Calculated properties

Q: What does DFT (r2SCAN) give for CaCdH₄O₈Si₂ (space group P1)?
A: The volume is 9.7 Å^3/atom.

Q: What does r2SCAN+U give for MgMoO2(SeO4) (space group P21212)?
A: The volume is 12.7 Å^3/atom.

Q: What does r2SCAN+U give for FeGa₃O₆ (space group Cm)?
A: The volume is 10.7 Å^3/atom.

Q: What does r2SCAN+rVV10 give for Cl₇MnW (space group P1)?
A: The volume is 24.6 Å^3/atom.

Q: What does DFT (r2SCAN) give for GeLi₄Mn₃P₂ (space group P4mm)?
A: The volume is 15.6 Å^3/atom.

Q: What does DFT (r2SCAN) give for SrCeO3 (space group Pnma)?
A: The volume is 15.9 Å^3/atom.

Q: What does DFT (PBE) give for Cs₂I₃Tl (space group P-3m1)?
A: The volume is 55.0 Å^3/atom.

Q: What does DFT (r2SCAN) give for FeCrO3 (space group R-3)?
A: The volume is 9.8 Å^3/atom.

Task: estimate the r2SCAN+U result for Fe₂GeO₅ (space group I4₁/amd).
Answer: volume 12.1 Å^3/atom

Task: estimate the DFT (r2SCAN) result for Bi2Ru2O7 (space group Fd-3m).
Answer: volume 12.5 Å^3/atom

Q: What does DFT (r2SCAN) give for Hg₂MgPdSr₆ (space group Immm)?
A: The volume is 36.1 Å^3/atom.

Q: What does r2SCAN+U give for KLuTi2O6 (space group R-3)?
A: The volume is 13.1 Å^3/atom.